{"formula": "rutile SnO2", "sg": "P42/mnm", "case": "Mo on Sn's site, charge +1, spin 1/2, about D2h symmetry, nucleus: Mo with 6 O at 1.94 to 1.99 Å, part of the defect and with the most spin", "xc": "HSE06 hybrid DFT", "remark": "transition-metal guests' couplings missed their lab check; the orbital term is left out, and may be large", "principal value of A(⁹⁵Mo) smallest in magnitude [MHz]": 23.2, "middle-magnitude principal component of the molybdenum-95 hyperfine interaction [MHz]": 36.9, "⁹⁵Mo principal hyperfine coupling constant of largest magnitude [MHz]": 133, "⁹⁵Mo Fermi-contact coupling AFC (core-polarization part) [MHz]": 19.1}
{"formula": "corundum (alumina)", "case": "molybdenum in an interstitial position (Mo(i)), charge +1, spin 1/2, about Ci symmetry, nucleus: Mo with 6 O at 2.12 to 2.14 Å and 2 Al at 2.26 Å, part of the defect and with the most spin", "xc": "HSE06 hybrid DFT", "remark": "transition-metal guests' couplings missed their lab check; the orbital term is left out, and may be large", "principal value of A(⁹⁵Mo) smallest in magnitude [MHz]": 55.1, "middle-magnitude principal component of the molybdenum-95 hyperfine interaction [MHz]": 105, "⁹⁵Mo principal hyperfine coupling constant of largest magnitude [MHz]": 143, "⁹⁵Mo Fermi-contact coupling AFC (core-polarization part) [MHz]": 14.1}